Simulation summary

We ran DFT-HSE06 on Ga6AlAsSb6 (R3m, #160) and found that its density of states within about 0.4 eV of the Fermi energy is 0.028 states/eV per atom. We ran DFT-PBEsol on Rh3Cu2Ag2 (Cmcm, #63) and found that its net spin moment is 0.0 Bohr magnetons per atom. When V4ZnC2S (P-6m2, #187) is calculated with HISS, the density of states within about 0.4 eV of the Fermi energy is 0.426 states/eV per atom. We ran DFT-r2SCAN on Mg2Rh5CoB2 (P4/mbm, #127) and found that its a-axis length is 9.312 Å and its cell length c is 2.901 Å.